Simulation summary

Q: What does DFT (r2SCAN) give for K3ZnF6 in P-1?
A: The mean density of states in a window of roughly ±0.2 eV centred on EF is 1.012 states/eV per atom.